{"formula": "Yb2Mn2O7", "sg": "Fd-3m", "xc": "DFT-HSE06", "maximum magnitude of the atomic-sphere moment μ(Mn) [μ_B]": 2.70, "maximum magnitude of the atomic-sphere moment μ(Yb) [μ_B]": 0.98}
{"formula": "Ca3 Ni1 Pd6 Pt2", "sg": "#166", "xc": "DFT-r2SCAN", "per-atom electron population of the occupied Ni(3d) states": 8.8, "occupied Ni 3d band center relative to the Fermi level [eV]": -1.75, "per-atom electron population of the occupied Pd(4d) states": 9.4, "occupied Pd 4d band center relative to the Fermi level [eV]": -2.81, "per-atom electron population of the occupied Pt(5d) states": 9.3, "occupied Pt 5d band center relative to the Fermi level [eV]": -2.34}
{"formula": "LaAuIn4", "sg": "Cmcm", "xc": "DFT-r2SCAN", "Im ε_inter at ħω = 0.5 eV": 111, "Im ε_inter at ħω = 0.75 eV": 74, "Im ε_inter at ħω = 1 eV": 49, "Im ε_inter at ħω = 1.25 eV": 35, "Im ε_inter at ħω = 1.5 eV": 30, "Im ε_inter at ħω = 2 eV": 24}
{"formula": "Ca2RhZn", "sg": "P21/m", "xc": "DFT-r2SCAN", "energy width ΔE of the hyperbolic window [eV]": 0.00, "⟨ε_2^inter⟩ (800–2500 nm)": 28}